Formula & Case & Method & Remark & Mean H-O ICOHP (added H bonded to 1 O) [eV] & Mean H-O bond order ICOBI (added H bonded to 1 O) \\
\hline
previously adsorbate-free (110) face of rutile-structure SnO2 loaded with 3.1 HBr per square nanometer & 1.29 nm² surface cell & r2SCAN+rVV10 & from a provisional projection; sensitive to the slab's thickness & -8.97 & 0.74 \\